reaction Ru(CH2CHCH2)2(cod)* → Ru(CH2CHCH2)(CH2CHCH)(cod)* + H* on Ru(0001) precovered with 10.1 H per nm², 1.59 nm² cell, cod: 1,5-cyclooctadiene; rev-vdW-DF2 (remark: this method missed its lab check on clean surfaces' barriers; the search may have missed a lower arrangement of the layer; the barrier may be too low, as DFT didn't follow the whole path; any barrier to entering the layer is left out); transition-state energy referenced to the vapor-phase reactant -0.96 eV
reaction RuCp2* → Ru(Cp)* + (Cp)* on Al-terminated RuAl(100) precovered with 22.3 Ru per nm², 1.61 nm² cell; rev-vdW-DF2 (remark: this method missed its lab check on clean surfaces' barriers; the program warned about an electronic state; the search may have missed a lower arrangement of the layer); transition-state energy referenced to the vapor-phase reactant -5.76 eV
decomposition of MoI4* to MoI3* + I* over silicon-terminated tetragonal MoSi2(112) with preadsorbed hydrogen (7.3 atoms/nm²), 1.24 nm² cell; rev-vdW-DF2 (remark: this method missed its lab check on clean surfaces' barriers; the surface itself rearranges; the layer rearranges into a higher form than its reference, and a lower one may exist); transition-state energy referenced to the vapor-phase reactant -2.00 eV
CH3CH2I* → CH2CH2I* + H* on acac-precovered Mo(110) (2.3 acac/nm²), 1.75 nm² cell, acac: acetylacetonate; RPBE//rev-vdW-DF2 (remark: the layer has a lower arrangement that the search missed; the path may rise further; any barrier to entering the layer is left out; only an estimate, as no saddle converged; a reactant or product has no intact minimum; further bonds break past the saddle); transition-state energy referenced to the vapor-phase reactant 1.02 eV
reaction Co(acac)2* → Co(CH3C(O)CHC(CH2)O)(acac)* + H* on Co/Si-terminated CoSi(100) precovered with 1.9 acac per nm², 1.56 nm² cell, acac: acetylacetonate; rev-vdW-DF2 (remark: this method missed its lab check on clean surfaces' barriers; any barrier to entering the layer is left out); transition-state energy referenced to the vapor-phase reactant 0.19 eV
reaction Ir(MeCp)(cod)* → Ir(cyclo[C(CH2)CHCHCHCH])(cod)* + H* on Ir(111) precovered with 7.4 O per nm², 1.61 nm² cell, cod: 1,5-cyclooctadiene; optB88-vdW//rev-vdW-DF2 (remark: the same calculation in rev-vdW-DF2 missed its lab check on clean surfaces' barriers; any barrier to entering the layer is left out); transition-state energy referenced to the vapor-phase reactant -0.27 eV
Ti(CH3)Cl3(ads) → Ti(CH3)Cl2(ads) + Cl(ads) on TiSi2(111) (C54 phase, Si termination, Ti precoverage 17.6 nm⁻²), 1.36 nm² cell; r²SCAN+rVV10//rev-vdW-DF2 (remark: the same calculation in rev-vdW-DF2 missed its lab check on clean surfaces' barriers; the program warned about an electronic state); transition-state energy referenced to the vapor-phase reactant -5.43 eV
elementary step AlCl3* → AlCl2* + Cl* on the Al-terminated (001) surface of θ-phase CuAl2 at a preadsorbed I coverage of 6.8 nm⁻², 1.46 nm² cell; r²SCAN+rVV10//rev-vdW-DF2 (remark: the same calculation in rev-vdW-DF2 missed its lab check on clean surfaces' barriers; the saddle has no imaginary mode on a rigid slab; the surface itself rearranges; the layer rearranges into a higher form than its reference, and a lower one may exist; any barrier to entering the layer is left out); transition-state energy referenced to the vapor-phase reactant 0.34 eV
the reaction Al(CH3)3* → Al(CH3)2* + CH3* on Al-terminated Al3Ta(110) precovered with 7.2 Br per nm², 1.4 nm² cell; r²SCAN+rVV10//rev-vdW-DF2 (remark: the same calculation in rev-vdW-DF2 missed its lab check on clean surfaces' barriers; the layer has a lower arrangement that the search missed; the surface itself rearranges; counts from the reactant's rearranged layer; may include a further rebuilding of the surface; any barrier to entering the layer is left out); transition-state energy referenced to the vapor-phase reactant -0.12 eV
reaction chd* → cyclo[CH2CHCHCHCHCH]* + H* on Rh(111) precovered with 1.9 (MeCp) per nm², 1.57 nm² cell, chd: 1,3-cyclohexadiene; RPBE//rev-vdW-DF2 (remark: any barrier to entering the layer is left out; the saddle is mainly another motion than the bond's breaking); transition-state energy referenced to the vapor-phase reactant 0.34 eV
Ta(CH3)3Cl2_ad → Ta(CH3)2Cl2_ad + CH3_ad on Ta-precovered TaSi2(10-12) (Si-term., 17.7 Ta_ad/nm²), 1.53 nm² cell; optB88-vdW//rev-vdW-DF2 (remark: the same calculation in rev-vdW-DF2 missed its lab check on clean surfaces' barriers; the layer has a lower arrangement that the search missed; the surface itself rearranges; the saddle is mainly another motion than the bond's breaking); transition-state energy referenced to the vapor-phase reactant -4.61 eV; transition-state energy relative to that on the clean surface, both referenced to the gas phase -3.81 eV
the reaction IrF6* → IrF5* + F* on Si-terminated IrSi(011) (axes b < a < c) precovered with 7.6 I per nm², 1.57 nm² cell; RPBE//rev-vdW-DF2 (remark: the layer rearranges into a higher form than its reference, and a lower one may exist; any barrier to entering the layer is left out); transition-state energy referenced to the vapor-phase reactant -0.35 eV